ordered Y₂Si₂.₅Ge₀.₅ in C2/m, no. 12, +1% strain applied along the [001] axis; BEEF-vdW; computed band gap: 0.00 eV
HI₃ in P2₁/m, no. 11; sX-LDA; computed band gap: 1.36 eV